First-principles data

RbMn2TaS4 (Cm) | r2SCAN+rVV10 | calculated band gap: 0.57 eV
Pd6Tl2B (Fm-3m, no. 225) | PBE | atomic volume: 16.1 Å^3/atom
Bi2Mn2Se5 (P-3m1) | r²SCAN | atomic volume: 25.7 Å^3/atom
CoMnPN3 (Cc, no. 9) | HSE06 | calculated minimum vertical gap between the valence and conduction bands: 3.02 eV
cubic Rb3Bi (Fm-3m, no. 225) | r²SCAN | density ρ: 4.24 g/cc | energy above the convex hull of competing phases: 13 meV/atom | E_coh: 1.59 eV atom⁻¹ [measured: density 4.27 g/cm³ (cubic, X-ray density)]
YSb3F12 (Cm) | r2SCAN+D3 | atomic volume: 14.8 Å^3/atom
SrAlPbH (P3m1, no. 156) | HSE06 | atomic volume: 23.0 Å^3/atom
Cr2N (Pnnm) | PBE | K0: 216 GPa [measured: Cr2N (P-31m): bulk modulus 275 GPa]
CsCo2Bi2 (I4/mmm, no. 139) | r²SCAN (remark: the magnetic order is undecided) | net magnetization: 0.00 μ_B/atom
Bi2S3 (C2/c, no. 15) | r2SCAN+rVV10 | density ρ: 6.64 g/cc | E_coh: 3.23 eV atom⁻¹ [measured: Bi2S3 (Pnma): cohesive energy 2.89 eV per atom (heats of formation); Bi2S3 (bismuthinite, Pnma): density 6.78 g/cm³]
Tl3AsO4 (P6_3, no. 173) | PBE | calculated minimum vertical gap between the valence and conduction bands: 2.81 eV
Ca2MgP2 (Pnma, no. 62) | G0W0 with the Wannier-Mott model (from r2SCAN) | energy of the lowest-lying direct excitonic state at the G₀W₀+BSE level: 2.55 eV